1. LiFeCl₄ (space group P2₁/c): r2SCAN+U+rVV10 bulk modulus 15 GPa
2. Hf₂₄ZrGe₇O₆₄ (space group P4̄2m): HSE06 hybrid DFT calculated band gap with spin-orbit coupling 6.32 eV
3. Pt₅Au₄ (space group I4/mmm): r2SCAN+rVV10 volume 16.0 Å³ per atom
4. Ti₂VO₄ (space group C2/c): r2SCAN+U net magnetic moment 0.00 μB per atom
5. Pr₂NiZn (space group P2₁/m): r2SCAN meta-GGA bulk modulus 49 GPa
6. Ag₂CdSiTeS₃ (space group Cm): r2SCAN meta-GGA density 4.98 g/cm³, energy above competing phases 72 meV/atom, cohesive energy 3.28 eV/atom
7. Ti₂CSb (space group P6₃/mmc): r2SCAN meta-GGA bulk modulus 146 GPa
8. MnGaGe (space group P4/nmm), (111) facet: RPBE adsorption energy of O by RPBE -0.384 eV